ωB97M-V/SMD//B3LYP-D4 with no outer waters gives aqueous [Zn(NO3)3(H2O)3]⁻ (octahedral, singlet, ligand bound by 3 O; ligand, in any protonation state: nitrate) a Zn IAO atomic charge of 1.56 e, a mean q_IAO per NO3 ligand of -0.86 e, an average IAO charge per water ligand of 0.01 e and an IAO charge on the most positive H of 0.431 e.